Simulation summary

Compound	Space group	System	Functional	Density of states within about 0.2 eV of the Fermi energy [states/eV per atom]	E_strained − E_unstrained [meV per atom]	Average in-plane stress (tensile positive) [GPa]
RuCoNiAl3	P4mm, No. 99	+2% (001) biaxial strain	LDA	0.414	10.28	6.814